Simulation summary

HSE06 run on orthorhombic Ga2Ru (Fddd, No. 70), under 3 GPa finished: calculated direct gap E_g,dir = 1.556 eV
HSE06 run on tetragonal TiSiO4 (titanium orthosilicate) (I-4, No. 82), +2% biaxial strain in (001), no Poisson relaxation finished: calculated direct gap E_g,dir = 5.802 eV
HSE06 run on GeC (R3m), on the lattice of SiC finished: calculated direct gap E_g,dir = 4.572 eV
DD-r2SCANH run on tetragonal CuK4RbO2Te (P4/mmm, No. 123) finished: calculated direct gap E_g,dir = 3.939 eV
LAK run on trigonal Th2N2Se (P-3m1, No. 164) finished: calculated direct gap E_g,dir = 2.073 eV
RS-DDH run on zinc-blende magnesium selenide finished: calculated direct gap E_g,dir = 4.195 eV [lab value: band gap 4.05 eV (zinc blende, 300 K)]
r2SCAN-L run on monoclinic Ga2Sc3N5 (C2/m, No. 12), lattice parameters set to Sc3In2N5 values finished: calculated direct gap E_g,dir = 1.656 eV
TASK run on trigonal Zn5HgS6 (P3m1, No. 156) finished: calculated direct gap E_g,dir = 2.179 eV
r2SCAN run on Mg2CdHgTe4 (P3m1), +1% biaxial strain in the (0001) plane finished: calculated direct gap E_g,dir = 0.914 eV
HSE06 run on Cd2Ge2AsP3 (C2), -2% uniaxial strain along [100] finished: calculated direct gap E_g,dir = 1.365 eV, E_strain = 2.340 meV atom⁻¹, longitudinal stress in uniaxial tension (+) or compression (−) = -1.590 GPa
PBE0 run on Al4PAs3 (P-4m2), +3% biaxial strain in the (001) plane, other dimensions held finished: calculated direct gap E_g,dir = 2.817 eV
HSE06 run on orthorhombic Al5Sb3Se3 (Pmm2, No. 25), lattice parameters set to Al5As3Se3 values finished: calculated direct gap E_g,dir = 0.878 eV
DD-PBE0 run on AlBN2 (R3m), +3% biaxial strain in the (0001) plane finished: calculated direct gap E_g,dir = 5.666 eV
HSE06 run on tetragonal Li2BeBr4 (I-42m, No. 121) finished: calculated direct gap E_g,dir = 6.351 eV
B3LYP run on B5PAsSb3 (R3m), +1.5% biaxial strain in the (10-10) plane finished: calculated direct gap E_g,dir = 2.179 eV
HSE06 run on Rb2MgCdF6 (Fm-3m) finished: calculated direct gap E_g,dir = 7.379 eV
MGGAC run on tetragonal NbAlPb2O6 (P4/mmm, No. 123) finished: calculated direct gap E_g,dir = 1.032 eV
HSE06+D3 run on GeIBr2 (C2/m) finished: calculated direct gap E_g,dir = 3.444 eV
r2SCANh run on cubic SnHf3O8 (P-43m, No. 215) finished: calculated direct gap E_g,dir = 5.663 eV
MS1 run on BaSnN2 (P4/nmm), on the lattice of BaTiN2 finished: calculated direct gap E_g,dir = 0.615 eV
GW (G0W0 from r2SCAN) run on monoclinic Tl2NaKI4 (P2/m, No. 10), uniaxial strain ∥ [100]: -1.5% finished: calculated direct gap E_g,dir = 4.488 eV
RS-DDH run on rhombohedral SiCl3 (R-3, No. 148) finished: calculated direct gap E_g,dir = 8.566 eV
HSE06 run on Ti2Ru3Sb2 (R3m) finished: calculated direct gap E_g,dir = 1.441 eV
HSE06 run on triclinic Li2CsN (P1, No. 1) finished: calculated direct gap E_g,dir = 1.640 eV
HSE06 run on orthorhombic ThTeF2 (Pmmn, No. 59), uniaxial strain ∥ [001]: -2.4% finished: calculated direct gap E_g,dir = 2.169 eV, E_strain = 2.989 meV atom⁻¹, longitudinal stress in uniaxial tension (+) or compression (−) = -2.062 GPa
BEEF-vdW run on Cu2ZnSiS4 (Pc), -1.5% biaxial strain in the (001) plane finished: calculated direct gap E_g,dir = 1.936 eV [lab value: unstrained Cu2ZnSiS4 (wurtz-stannite, Pmn21): smallest direct gap 3.48 eV (single crystal, E parallel to c, extrapolated to 0 K, piezoreflectance)]
HSE06+D3 run on triclinic C2FNO (P-1, No. 2) finished: calculated direct gap E_g,dir = 6.117 eV
M08-SO run on trigonal W4S3Se5 (P3m1, No. 156), -1.2% (0001) biaxial strain finished: calculated direct gap E_g,dir = 3.703 eV
DD-RSH-CAM run on HgZn5Se2Te4 (P3m1) finished: calculated direct gap E_g,dir = 1.509 eV
PBEsol run on triclinic NaBr3 (sodium tribromide) (P-1, No. 2) (remark: doubtful: it relaxed to a cell whose proportions differ from the given one's by over 8%) finished: calculated direct gap E_g,dir = 1.642 eV
HSE06+D3(BJ) run on monoclinic PbSn5As6 (Cm, No. 8), lattice parameters set to Sn5GeAs6 values finished: calculated direct gap E_g,dir = 0.498 eV
r2SCAN+SOC run on monoclinic BiGa3SeTe5 (Cm, No. 8) (remark: doubtful: the gap is so narrow that the bands may be crossed or inverted) finished: calculated direct gap E_g,dir = 0.248 eV